First-principles data

## Ge(110) capped by a monolayer of H, one on each topmost Ge, etch step Br2(g) → Br (held as an anion, near the surface but with no covalent bond to it) + Br (on the site's own Ge and its neighbour Ge), with the surface's Ge-Ge parted (the first reaction of Br2 near the Ge-Ge back bond of (*Ge)(*GeH)2GeBr), 1.36 nm² cell
r2SCAN+rVV10 results
r‡(Br-Br), bond cleaved in the reaction: 2.65 Å
lower limit of the imaginary vibrational frequency at the transition state: 23 1/cm

## TiO2 in the rutile structure with Ti partially replaced by Y and Sb (1 and 1, respectively, in 16 formula units), lowest arrangement found, stress-free, space group Cm, the ideal rutile cell's axes a ≤ b
DFT (LDA) results
remark: not checked against measurements; the rutile cell can't hold a distortion that may lower it
cell parameter a: 4.585 Å
b-axis lattice constant: 4.585 Å
c: 2.969 Å
V/Z: 31.21 Å3
max(abs(α − 90°), abs(β − 90°), abs(γ − 90°)): 0.5 degrees

## Si(100)-(2×1) with two H atoms per dimer, one at each end, C atom (in C6H18N3Ti; bonded to 3 H and N; one of 6 alike) of the adsorbed product of the step Si-H* + Ti(NMe2)4 → Si-Ti(NMe2)3* + HNMe2, coverage 0.85 per nm²
HSE06 ΔSCF on r2SCAN+rVV10 geometries results
remark: not checked against measurements; the product may have lower forms
ΔBE(C 1s) referenced to C with 3 H neighbors and one N neighbor in gaseous Ti(NMe2)4, 8-atom average: 0.08 eV

## RuAl(110) bearing 6.0 Cl per nm² on the terrace, etch step *RuCl3 + *Cl → RuCl4(g) (the Ru is an adatom, and takes Cl from the terrace), 1.00 nm² cell
rev-vdW-DF2//r2SCAN+rVV10 results
remark: not checked against measurements; its electronic state is in doubt; r2SCAN+rVV10's magnetism here may be an artefact; the saddle may be that of another motion
activation energy E_a: 0.18 eV
E_a,rev (from the adsorbed products): 0.12 eV

## glassy Ga2O3, O atom (bonded to 3 Ga at 1.85 to 1.97 Å), defect-free, quenched sample 6
r2SCAN with semicore states results
remark: such values missed their lab check; a learned potential made the glass; the sign means little, as η is near 1
¹⁷O quadrupolar coupling constant C_Q: -3.79 MHz

## bare GaN(10-10), band of the symmetric N-C stretch of CH3 bonded to N (mixed with the rock of CH3 bonded to N; one mode per cell) at the reacting site after the step SiMe3(NMe2) → SiMe3* + NMe2*, 1.0 nm² cell
r2SCAN+rVV10 results
remark: the product may have lower forms
average bond length for the stretching mode: 1.446 Å
longitudinal Cartesian force constant between the bonded atoms: 20.8 eV/Å²
fraction of the band's vibrational character from the assigned motion: 73 %

## In-Ga-Zn oxide (amorphous, 1:2:1 metal atomic ratio), Zn atom (bonded to 4 O; 3.18 Å from the defect) at an O vacancy holding one H (charge -1; as H on metal; the missing O was bonded to 1 In, 1 Ga and 1 Zn; nearest metals In at 1.6 Å, Zn at 1.9 Å, Ga at 2.1 Å, Ga at 3.1 Å and Ga at 3.3 Å)
DFT (r2SCAN) results
remark: not checked against measurements; a learned potential made the glass; it may ionize in a larger cell; metals trap two of the electrons, and in HSE06 such forms are almost never as stable as charge +1; includes a lasting rearrangement of the glass; without the cell's charged background, about 0.2 eV higher per unit of positive charge; with the core hole its sign may differ
Zn 1s XPS binding energy shift (initial-state approximation) referenced to the mean of all Zn sites in the defect-free film: 0.69 eV
Zn 1s binding energy shift without final-state effects, relative to the same atom in the absence of the defect: 0.37 eV

## a single Co adatom on Rh(111) under 3% of biaxial tension
r2SCAN+rVV10 results
remark: not checked against measurements; the slab's magnetism may be an artefact
lowest hopping diffusion barrier: 0.162 eV

## reconstructed amorphous Al2O3 with F, recoil ejection of AlF from the surface, kick along the outward normal to the group AlF as a whole with ligands that it shared with its neighbours, which has 4 Al-O, 1 Al-F and 1 F-Al bonds to the surface and whose Al lies 2.99 Å below the highest atom, 1.11 nm² cell at 0 K, one trajectory after a recoil of 21.05 eV, the departing fragment being the kicked atoms with any ligands that hung on them, less any that have broken away
r2SCAN molecular dynamics results
remark: a learned potential made the glass
height gained by the departing fragment at t = 55.93 fs: 3.50 Å
height gained by the departing fragment at t = 77.75 fs: 4.02 Å
height gained by the departing fragment at t = 95.45 fs: 4.51 Å
height gained by the departing fragment at t = 113.92 fs: 5.00 Å

## hydroxyl-covered monoclinic ZrO2(-111) with a bridging OH density of 4.5 × 10¹⁴ cm⁻², Cl atom (in Cl4Ta; bonded to Ta) of the adsorbed product of the step O-H* + TaCl5 → O-TaCl4* + HCl, coverage 0.75 per nm²
r2SCAN on r2SCAN+rVV10 geometries results
remark: the product may have lower forms
Bader effective charge of chlorine in the ground state: -0.57 e
final-state partial charge on Cl from Bader analysis, including the charge of the core hole: 0.10 e
ΔN_Bader of the adsorbate (core-hole state minus ground state, overestimates charge transfer): 0.29

## one adsorbed Ir atom on an Zr(0001) substrate
DFT (PBEsol) results
d_min(adatom–Zr) at the saddle point of the lowest-energy hopping path: 2.47 Å
height h at the TS of the most favorable hop, above the top atom of the clean surface: 1.75 Å
abs(m_s) of the adatom from Hirshfeld partitioning, saddle point of the lowest-barrier hop: 0.00 Bohr magnetons

## a-InGaO (In:Ga = 1:2), Ga atom (with a share of the trapped electrons; neighbours O at 1.89, 1.95 and 2.01 Å; nearest metal In at 2.78 Å; 1.53 Å from the defect) at an O vacancy (charge 0; the missing O was bonded to 3 Ga; nearest metals Ga at 1.5 Å, In at 2.2 Å, Ga at 2.8 Å, Ga at 2.9 Å and Ga at 3.4 Å)
LAK ΔSCF on r2SCAN geometries results
remark: not checked against measurements; a learned potential made the glass
Ga 2p BE shift vs. mean Ga BE of the defect-free film: -0.69 eV

## 4H-SiC(0001), with one H on each top Si atom, band of the skeletal bend at N bonded to two C and Hf (mixed with the skeletal bend at Hf bonded to three N and Si; torsion of CH3 bonded to N; 2 modes per cell) at the reacting site after the step Si-H* + Hf(NMe2)4 → Si-Hf(NMe2)3* + HNMe2, 1.0 nm² cell
r2SCAN+rVV10 results
remark: the product may have lower forms; less sure, as it couples to atoms that were held
fraction of the band's vibrational character from the assigned motion: 28 %

## hydroxylated (101) face of α-cristobalite SiO2 with 4.9 OH nm⁻² present as single silanols, band of the rock of CH2 bonded to C and N (mixed with the rock of CH3 bonded to C; the 3rd highest in wavenumber of 3 such; 3 modes per cell) at the reacting site after the step O-H* + Hf(NEt2)4 → O-Hf(NEt2)3* + HNEt2, 1.6 nm² cell
r2SCAN+rVV10 results
remark: such values missed their lab check in r2SCAN+rVV10; the product may have lower forms
intensity-weighted centroid of the harmonic frequencies: 781 1/cm
harmonic wavenumber ν̃ of the deuterated analogue (D instead of H): 582 1/cm

## intermediate in the insertion channel leading to MoO2(SiHBrCl)Br in the gas-phase MoO2Br2 + SiHCl reaction, singlet, with both the old and the new bonds
ωB97M-V//ωB97X-D3(BJ) results
remark: not checked against measurements
298 K enthalpy referenced to the isolated reactants: -142.8 kJ/mol

## a-GaZnO (Ga:Zn = 1:2), O atom (bonded to 2 Ga and 1 Zn; 3.10 Å from the defect) at an O vacancy (charge 0; the missing O was bonded to 3 Ga and 1 Zn; nearest metals Ga at 1.6 Å, Ga at 1.7 Å, Ga at 2.1 Å, Zn at 2.4 Å and Ga at 3.1 Å)
HSE06 on r2SCAN geometries results
remark: such values missed their lab check; a learned potential made the glass
¹⁷O quadrupolar coupling constant C_Q: 4.86 MHz

## GaSe(1L)/Al2Se3(1L) stack (polar Al2Se3, α-In2Se3 prototype), 1×1 on 1×1 cells, the polar layer strained to fit, the polar layer's dipole away from GaSe, which lies on its sixfold side
r2SCAN+rVV10 results
remark: not checked against measurements
valence band edge E_v of GaSe referenced to the vacuum level beneath the polar layer: -4.015 eV

## RuTi [Pm-3m, No. 221], Na diffusion by exchange with a vacancy, on Ti's site, paired with a vacancy of Ti, rich limits set by the pure elements or spontaneous vacancies, ignoring other compounds
PBEsol on r2SCAN geometries results
remark: the same calculation in r2SCAN missed its lab check; may not be converged with the cell's size; an upper bound; diffusion in real samples may be far faster
diffusion activation energy at the equilibrium vacancy concentration under Ru-rich conditions: 5.22 eV
diffusion activation energy at the equilibrium vacancy concentration under Ti-rich conditions: 6.73 eV

## Al(N(CH3)2)2I adsorbed on Al/Cu-terminated θ-CuAl2(101)
detailed balance with unit sticking on RPBE//rev-vdW-DF2 results
remark: the same calculation in rev-vdW-DF2 missed its lab check on binding energies
lg(k_des/s⁻¹) at T = 200 °C: 11.5
lg(k_des/s⁻¹) at T = 300 °C: 12.9
lg(k_des/s⁻¹) at T = 400 °C: 13.9

## low-density a-InGaZnO4 model with ρ = 4.75 g·cm⁻³, Zn atom (bonded to 4 O; 3.77 Å from the defect) at an O vacancy holding one H (charge -1; as H on metal; the missing O was bonded to 3 In; nearest metals In at 1.7 Å, In at 1.7 Å, In at 2.2 Å, Zn at 3.1 Å and Zn at 3.3 Å)
DFT (r2SCAN) results
remark: such values missed their lab check; a learned potential made the glass; it may ionize in a larger cell; metals trap two of the electrons, and in HSE06 such forms are almost never as stable as charge +1
electric quadrupole interaction constant C_Q(⁶⁷Zn): 31.8 MHz
electric field gradient asymmetry parameter: 0.46

## monoclinic HfO2 (-111) surface after fluorination (18.3 × 10¹⁴ F atoms/cm²), F atom (bonded to C; F-C 1.35 Å) of intact adsorbed hexafluorobutadiene, coverage 0.76 per nm²
HSE06 ΔSCF on r2SCAN+rVV10 geometries results
remark: not checked against measurements; the surface is metastable, as it has a lower form
F 1s BE relative to that of F bound to C in C4F6 vapor (1.35 Å from the adjacent heavy atom): -0.64 eV

## SiH(CH3)3* dissociation to Si(CH3)3* + H* on Cl/Ir(111) with 7.8 Cl atoms/nm², 1.03 nm² cell
rev-vdW-DF2 results
remark: the search may have missed a lower arrangement of the layer
d_TS(Si-H), breaking bond: 1.85 Å
magnitude of the imaginary frequency at the transition state in the rigid-slab approximation: 43 1/cm
net Bader charge of the adsorbate at the transition state: 0.36 e
ZPE difference between transition state and initial state: 0.01 eV

## rock salt Al0.75Sc0.25N with Zn on 8.33% of the cation sites and Ti on 8.33% of the cation sites, stress-free, one quasi-random Al28Sc12Ti4Zn4N48 cell
r2SCAN+rVV10 results
effective CN of Ti: 5.8
mean bond length at Ti sites: 2.072 Å
effective CN of N: 5.7
mean bond length at N sites: 2.090 Å

## In-Ga-Zn oxide (amorphous, 3:2:1 metal atomic ratio), O atom (bonded to 2 Ga and 1 Zn; 3.72 Å from the defect) at an O vacancy (charge 0; the missing O was bonded to 1 In, 1 Ga and 2 Zn; nearest metals Ga at 1.7 Å, Zn at 2.0 Å, In at 2.4 Å, Zn at 2.5 Å and Ga at 3.2 Å)
DFT (r2SCAN) results
remark: not checked against measurements; a learned potential made the glass; with the core hole its sign may differ
O 1s XPS binding energy shift (initial-state approximation) referenced to the mean of all O sites in the defect-free film: 0.03 eV
O 1s binding energy shift without final-state effects, relative to the same atom in the absence of the defect: -0.03 eV

## ScAl7N8 [Cm], Gd on Al's site, an ordered alloy, on the 2a site with 4 N neighbours at a mean 1.91 Å
DFT (r2SCAN) results
gadolinium Bader net charge at a total defect charge of 0: 1.87 e

## pristine Mo(110), C atom (in C14H20HfO; bonded to H, 2 C and Hf; one of 3 alike) of reacted Hf(MeCp)2Me(OMe) (rearranged), coverage 0.65 per nm²
r2SCAN+rVV10 results
remark: other products may be lower
interatomic distance between bonded C and H atoms: 1.08 Å
minimum C–C bond length: 1.41 Å
longest C–C bond length: 1.43 Å
interatomic distance between bonded C and Hf atoms: 2.54 Å
height h above the top non-H atom of the adsorbate-free slab: 3.5 Å

## pristine Cu(111), surface Cu atom (bonded to H and 9 Cu, and to Si of the adsorbate; level with the adsorbate-free surface's top heavy atom; one of 2 alike) beside intact adsorbed SiH2(NMe2)2, coverage 1.14 per nm²
r2SCAN ΔSCF on r2SCAN+rVV10 geometries results
remark: its lab check passed, but had no case like this
Cu 2p3/2 core-level binding energy (CLBE, Fermi-level reference, aligned to one measured peak): 933.35 eV
ΔBE(Cu 2p3/2) vs. the substrate peak: 0.54 eV
initial-state contribution to the substrate-referenced copper 2p3/2 binding-energy shift: 0.70 eV
core-hole screening contribution to the Cu 2p3/2 BE shift relative to the substrate signal: -0.16 eV

## ZrC [Fm-3m, No. 225], Mg_i
RPBE on r2SCAN geometries results
remark: not checked against measurements
Mg defect formation energy (reference: elemental bulk Mg): 6.88 eV

## H at an interstitial site in amorphous Ga-Sn-Zn oxide (Ga:Sn:Zn = 1:2:4 at. ratio), mean over sites
DD-PBE0 results
remark: a learned potential made the glass; not checked against measurements
E_c − ε(+/-): 0.03 eV
E_C − ε(+1/-1) after any downhill hop in each charge state: 0.03 eV
charge transition level ε(+1/-1) below the CBM with the -1 state restricted to the hydride: -0.49 eV

## a free-standing (001) film of 6 cation layers cut from monoclinic (P21/c) Hf0.5Zr0.5O2, Hf and Zr in alternate planes, 2×1 cell, bare, doped with 2 Ga for Hf and 1 O vacancy per 53 Å² cell, dopants in the outermost cation layer at the face with the lower vacuum level before doping
one-shot HSE06 on r2SCAN+rVV10 orbitals and geometries results
remark: not checked against measurements; the k-mesh can miss a band edge
IE at the face with the higher vacuum level in the undoped film: 8.67 eV
ionization potential, face with the lower vacuum level before doping: 8.68 eV
χ at the face whose vacuum level was higher before doping: 3.29 eV
electron affinity at the face with the lower vacuum level before doping: 3.31 eV
calculated band gap E_g (counting any surface states): 5.37 eV

## phosphorus substituting for aluminum at the coincidence interface of Al3Sc(111) with Si-terminated zinc-blende (3C) SiC(111), substituting for Al 3.6 Å from the interface plane, one solute atom per 1.16 nm², matched at 4:13 surface cells, rotated by 13.9°, SiC strained by 4.1% and 4.1%
DFT (r2SCAN) results
remark: not checked against measurements; an idealized interface, with no sites tried inside the SiC
energy change on moving the solute from a substitutional site in bulk Al3Sc to the segregation site: -0.29 eV

## hydroxylated wurtzite ZnO(0001) surface with 5.6 OH per nm² in bridge sites, C atom (in C4H9O; bonded to O and 3 C) of the adsorbed product of the step OH* + tBuOH → OtBu* + H2O, coverage 0.92 per nm²
r2SCAN ΔSCF on r2SCAN+rVV10 geometries results
remark: not checked against measurements; the slab has an unscreened polarization field; the product may have lower forms
core-level C 1s binding-energy shift (relative to C bonded to O and 3 C in gaseous tBuOH): -2.23 eV
initial-state part of the C 1s shift (relative to C bonded to O and 3 C in gaseous tBuOH): -0.77 eV
final-state (screening) part of the C 1s shift (relative to C bonded to O and 3 C in gaseous tBuOH): -1.46 eV